BaBiNbO6 (P-31c) was studied in DFT (r2SCAN), where its volume equals 17 Å³ per atom.